compound	space group	case	functional	remark	substitution energy [eV]
L12 CrPt3	Pm-3m	iridium replacing platinum, 1 in every 24 substituted	r²SCAN	doubtful	0.2
Pd4Zn2SnGe	P4/mmm	nickel replacing zinc (8-fold site), 1 in every 8 substituted	PBEsol	-	0.7
Mg6RhIn2	P31m	aluminum replacing indium, 1 in every 12 substituted	HSE06	-	0.4
B20 NiSi	P213	Cd substituting for Si, 1 in 16	HSE06	doubtful: it includes the strain energy of another functional's geometry	0.3
Ba2SrTeO6	R-3	yttrium replacing barium, 1 in every 8 substituted	WC	doubtful: it includes the strain energy of another functional's geometry	0.4
H6AsNO4	I-42d	Sn substituting for As, 1 in 4	PBEsol	doubtful: it relaxed to a cell whose proportions differ from the given one's by over 8%	2.4
V	Im-3m	arsenic at a substitutional site, 1 in every 32 substituted	PBEsol	-	-1.5
Pb6S2Se3Te	Pm	Ag substituting for Pb (site 5 of 6), 1 in 12	SevenNet-l3i5 (machine-learned potential)	-	1.1